DFT results

clean TiN(100), reaction RuCpEt(CO)2 → Ru(C5H5)(CO)2* + Et* (RuCpEt(CO)2 = dicarbonyl(cyclopentadienyl)(ethyl)ruthenium) at a full inhibitor layer of acetic acid (bound by AcOH → C2H3O2* + ½ H2; 5.6 per nm²), less one molecule per cell,, 1.78 nm² slab cell, gas phase at 10 Pa / transition-state theory on rev-vdW-DF2//r²SCAN+rVV10 (remark: not checked against measurements; the product can fall back, so it assumes a further step that takes 1 s; with estimated vibrations) / log10 of the net rate per site in s⁻¹, ignoring competing reactions (150 °C) -15.0 / log10 of the net rate per site in s⁻¹, ignoring competing reactions (250 °C) -15.0 / log10 of the net rate per site in s⁻¹, ignoring competing reactions (350 °C) -15.0
amorphous HfO2 with 6.7×10¹⁴ OH/cm², tetrakis(dimethylamido)hafnium adsorbed on a full inhibitor layer of butyl(dimethylamino)dimethylsilane (bound by SiMe2(nBu)(NMe2) + H* → SiC6H15* + C2H7N; 2.5 per nm²), 1.19 nm² periodic slab model / r²SCAN+rVV10 (remark: not checked against measurements; one patch of a glass that a learned potential made) / molecular adsorption energy (negative if bound) -0.74 eV
W (110), bare, reaction Mo(NMe2)4 → C8H23MoN4* + H* (by C-H scission; Mo(NMe2)4 = tetrakis(dimethylamido)molybdenum) at a full inhibitor layer of butanethiol (bound by BuSH → C4H9S* + ½ H2; 6.1 per nm²), 1.48 nm² periodic slab model / rev-vdW-DF2//r²SCAN+rVV10 (remark: not checked against measurements; from a constrained structure, not a true saddle) / transition-state energy (relative to the separated reactants) 7.42 eV / activation barrier (from the adsorbed state) 7.81 eV / shift of the transition-state energy by the inhibitor (inhibited less uninhibited surface, each at its best site) 11.24 eV
Ru (0001), bare, tetrakis(dimethylamido)hafnium adsorbed on a full inhibitor layer of p-toluidine (bound by toluidine → C7H8N* + ½ H2; 1.9 per nm²), 1.57 nm² periodic slab model / r²SCAN+rVV10 (remark: not checked against measurements) / molecular adsorption energy (negative if bound) -0.88 eV
amorphous SiO2 with 4.1×10¹⁴ OH/cm², reaction O-H* + CoCp(CO)2 → O-Co(CO)2* + CpH (CoCp(CO)2 = dicarbonyl(cyclopentadienyl)cobalt) at a full inhibitor layer of bis(dimethylamino)dimethylsilane (bound by SiMe2(NMe2)2 + H* → SiC4H12N* + C2H7N; 2.1 per nm²), 1.45 nm² slab cell, gas phase at 10 Pa / transition-state theory on optB88-vdW//r²SCAN+rVV10 (remark: not checked against measurements; one patch of a glass that a learned potential made; the slab has a lower form; with estimated vibrations) / log10 of the net rate per site in s⁻¹, ignoring competing reactions (150 °C) -16.1 / log10 of the net rate per site in s⁻¹, ignoring competing reactions (250 °C) -13.1 / log10 of the net rate per site in s⁻¹, ignoring competing reactions (350 °C) -11.0
bare Cu(111), reaction Ru(EtCp)2 → Ru(EtCp)* + EtCp* (Ru(EtCp)2 = bis(ethylcyclopentadienyl)ruthenium) at a full inhibitor layer of (dimethylamino)dimethyl(octyl)silane (bound by SiMe2(nOct)(NMe2) → SiC12H28N* + ½ H2; 1.3 per nm²), 1.48 nm² cell, gas at 10 Pa / transition-state theory on optB88-vdW//r²SCAN+rVV10 (remark: not checked against measurements; a surface atom is drawn up, over an unknown barrier; from a constrained structure, not a true saddle; with estimated vibrations) / log10 of the rate constant of the reaction from the adsorbed state in s⁻¹ (250 °C) -17.8